Calculated properties

4H-SiC (P63mc) at a substitutional P doping level of 3.8×10²⁰/cm³ (0.781% of C lattice sites), dopants: neutral and periodic, site: quasi-cubic, neighbors: 4 Si, lattice: undoped r2SCAN, site symmetry: 3m, SOC: off | LAK on r2SCAN geometries (remark: not checked against measurements; another form is close in energy, and other methods may prefer it) | change in VBM energy due to doping, with the host atom cores as reference -0.004 eV | band-unfolding weight of the VBM state 99 % | VBM weight on P 0.6 % | CBM shift upon doping, with host-core alignment -0.054 eV | conduction-band-edge spectral weight after doping 88 % | phosphorus character of the conduction band edge 1.5 %
β-Ga2O3 (C2/m) with Mo on 4.17% of the Ga sites (1.6×10²¹ cm⁻³), periodic array of neutral dopants, site beside 6 O, at the undoped r2SCAN lattice, no spin-orbit coupling | LAK on r2SCAN geometries (remark: not checked against measurements) | change in VBM energy due to doping, with the host atom cores as reference -0.033 eV | band-unfolding weight of the VBM state 98 % | VBM weight on Mo 0.1 % | VBM exchange splitting ΔEex (minority − majority) 0.021 eV | CBM shift upon doping, with host-core alignment 0.131 eV | conduction-band-edge spectral weight after doping 96 %
germanium-doped SnO2 (P42/mnm) with [Ge_Sn] = 8.6×10²⁰ cm⁻³ (3.12% of that sublattice), non-SOC calculation, ordered array of neutral impurities, host at its undoped r2SCAN lattice constants | LAK on r2SCAN geometries (remark: not checked against measurements) | change in VBM energy due to doping, with the host atom cores as reference 0.045 eV | band-unfolding weight of the VBM state 97 % | VBM weight on Ge 0.0 % | CBM shift upon doping, with host-core alignment -0.066 eV | conduction-band-edge spectral weight after doping 99 % | germanium character of the conduction band edge 2.3 %
In2O3 (space group Ia-3) with 6.25% of the In atoms replaced by Nb (1.9×10²¹ cm⁻³), uncharged dopants in a regular array, each next to 6 oxygen atoms, r2SCAN lattice as before doping, point symmetry 2 at the dopant, SOC ignored | HSE06 on r2SCAN geometries (remark: not checked against measurements; another form is close in energy, and other methods may prefer it) | change in VBM energy due to doping, with the host atom cores as reference -0.125 eV | band-unfolding weight of the VBM state 86 % | VBM weight on Nb 0.2 % | VBM exchange splitting ΔEex (minority − majority) 0.013 eV | CBM shift upon doping, with host-core alignment -0.085 eV | conduction-band-edge spectral weight after doping 95 %
InGaZnO4 (R3m) doped with aluminum to 7.7×10²⁰ atoms/cm³ (6.25% of the gallium sites), crystalline, Ga and Zn in distinct layers, ordered neutral dopants, lattice constants fixed at pristine r2SCAN values, SOC neglected | r2SCAN (remark: not checked against measurements) | change in VBM energy due to doping, with the host atom cores as reference -0.005 eV | band-unfolding weight of the VBM state 99 % | VBM weight on Al 0.0 % | CBM shift upon doping, with host-core alignment 0.028 eV | conduction-band-edge spectral weight after doping 100 % | aluminum character of the conduction band edge 0.5 %
N-substituted Si3Ge (P-4m2, 12.5% of the Ge sublattice, dopant concentration 1.5×10²¹ cm⁻³), ordered alloy, periodic array of neutral dopants, at the undoped r2SCAN lattice, site symmetry m, no spin-orbit coupling | r2SCAN (remark: not checked against measurements; another form is close in energy, and other methods may prefer it) | change in VBM energy due to doping, with the host atom cores as reference -0.101 eV | band-unfolding weight of the VBM state 75 % | VBM weight on N 3.6 % | VBM exchange splitting ΔEex (minority − majority) -0.019 eV
4H-SiC (P63mc) at a substitutional Al doping level of 3.8×10²⁰/cm³ (0.781% of Si lattice sites), r2SCAN cell dimensions of the dopant-free crystal, periodic neutral dopants, h site 4-fold coordinated by C, local point group 3m, spin-orbit effects excluded | TASK on r2SCAN geometries (remark: not checked against measurements; another form is close in energy, and other methods may prefer it) | change in VBM energy due to doping, with the host atom cores as reference 0.058 eV | band-unfolding weight of the VBM state 84 % | VBM weight on Al 1.3 % | CBM shift upon doping, with host-core alignment 0.018 eV | conduction-band-edge spectral weight after doping 99 % | aluminum character of the conduction band edge 0.2 %
InP (F-43m) with 6.25% of the P atoms replaced by Ge (1.2×10²¹ cm⁻³), ordered doping with neutral centers, lattice parameters constrained to undoped r2SCAN+rVV10 values, excluding spin-orbit coupling | TASK on r2SCAN geometries (remark: not checked against measurements) | change in VBM energy due to doping, with the host atom cores as reference 0.301 eV | band-unfolding weight of the VBM state 84 % | VBM weight on Ge 13 % | CBM shift upon doping, with host-core alignment 0.130 eV | conduction-band-edge spectral weight after doping 97 % | germanium character of the conduction band edge 2.5 %
InAs (F-43m) with 6.25% of the In atoms replaced by Y (1.1×10²¹ cm⁻³), ordered doping with neutral centers, lattice parameters constrained to undoped r2SCAN+rVV10 values, excluding spin-orbit coupling | HSE06 on r2SCAN geometries (remark: not checked against measurements) | change in VBM energy due to doping, with the host atom cores as reference -0.135 eV | band-unfolding weight of the VBM state 94 % | VBM weight on Y 4.3 % | CBM shift upon doping, with host-core alignment 0.203 eV | conduction-band-edge spectral weight after doping 89 % | yttrium character of the conduction band edge 1.2 %
bulk Si (Fd-3m) containing C_Si defects at a site fraction of 0.781% (3.9×10²⁰ cm⁻³), non-SOC calculation, ordered array of neutral impurities, host at its undoped r2SCAN lattice constants | LAK on r2SCAN geometries (remark: not checked against measurements) | change in VBM energy due to doping, with the host atom cores as reference 0.002 eV | band-unfolding weight of the VBM state 98 % | VBM weight on C 0.6 % | CBM shift upon doping, with host-core alignment -0.005 eV | conduction-band-edge spectral weight after doping 95 % | carbon character of the conduction band edge 1.4 %
InGaZnO4 (R3m) with Sb on 11.1% of the Zn sites (1.4×10²¹ cm⁻³), crystal with Ga and Zn in separate layers, periodic array of neutral dopants, at the undoped r2SCAN lattice, no spin-orbit coupling | TASK on r2SCAN geometries (remark: not checked against measurements) | change in VBM energy due to doping, with the host atom cores as reference -0.165 eV | band-unfolding weight of the VBM state 78 % | VBM weight on Sb 0.3 % | CBM shift upon doping, with host-core alignment 0.349 eV | conduction-band-edge spectral weight after doping 70 % | antimony character of the conduction band edge 8.6 %
substitutional Si_(1−x)N_x (Fd-3m, x = 3.12%, [N] = 1.5×10²¹ cm⁻³), neutral dopants in a periodic supercell, lattice constants fixed at the undoped r2SCAN values, 3m site symmetry, without SOC | LAK on r2SCAN geometries (remark: not checked against measurements; another form is close in energy, and other methods may prefer it) | change in VBM energy due to doping, with the host atom cores as reference -0.043 eV | band-unfolding weight of the VBM state 81 % | VBM weight on N 3.3 % | VBM exchange splitting ΔEex (minority − majority) -0.030 eV | CBM shift upon doping, with host-core alignment -0.013 eV | conduction-band-edge spectral weight after doping 56 %